crystal, case, theory, remark, result
(101)-oriented α-cristobalite SiO2 with a single-silanol surface concentration of 4.9 × 10¹⁴ cm⁻², "C atom (in C3MnO3; bonded to O and Mn; one of 3 alike) of the adsorbed product of the step O-H* + Mn(MeCp)(CO)3 → O-Mn(CO)3* + MeCpH, coverage 0.61 per nm²", HSE06 ΔSCF on r2SCAN+rVV10 geometries, "its lab check passed, but had no case like this; the product may have lower forms; less sure, as electrons probably drifted into a level that the hole pulls down", "core-level C 1s binding energy (from the vacuum level of the adsorbate-free surface, calibrated to one measured line) 293.35 eV"
"layered hexagonal phase of AlN containing magnesium at 16.7% and titanium at 16.7% of the cation sites, constrained to stay flat", "clamped to the wurtzite phase's (0001) plane at +2% biaxial strain, one quasi-random Al32Mg8Ti8N48 cell", r2SCAN+rVV10, -, effective coordination number of N 4.1; mean bond length of N 1.917 Å
initially clean Mo(100) after adsorption of 15.2 H atoms per nm², 0.79 nm² cell, r2SCAN+rVV10, from a provisional projection; r2SCAN+rVV10's magnetism here may be an artefact, mean ICOHP of the intact back bonds to Mo before the modification (surface Mo bonded to 3 H of the added atoms) -2.18 eV; mean ICOHP of the intact back bonds to Mo after the modification (surface Mo bonded to 3 H of the added atoms) -1.76 eV
amorphous In-Ga-Zn-O (In:Ga:Zn = 5:1:3), "O atom (bonded to 2 In and 2 Zn; 2.40 Å from the defect) at an O vacancy (charge +2; the missing O was bonded to 3 In and 1 Zn; nearest metals Zn at 2.2 Å, In at 2.4 Å, In at 2.5 Å, In at 2.6 Å and In at 3.0 Å)", r2SCAN, "not checked against measurements; a learned potential made the glass; without the cell's charged background, about 0.2 eV higher per unit of positive charge; with the core hole its sign may differ", initial-state O 1s binding-energy shift (relative to its element's mean in the defect-free film) 0.83 eV; initial-state O 1s binding-energy shift (relative to the same atom without the defect) 0.21 eV